Calculated properties

Within one-shot HSE06 on r2SCAN+rVV10 orbitals and geometries, a free-standing (100) film of 8 cation layers cut from rock salt (Fm-3m) AlN (2×2 cell, with 2 H2O taken up on each face per 32 Å² cell) (remark: not checked against measurements; it may have no barrier to the lower form; only metastable) is found to have an E − E(bulk P63mc wurtzite + free H2O) at 0 K of 247.5 meV per cation.